B2H6 on unpassivated, bare Ru(0001), coverage 0.99 per nm², reacted: split into B2H5 (on Ru) and H (on Ru), 2 B-H bonds opened / RPBE / shortest B_ads–Ru_surf bond distance: 2.21 angstrom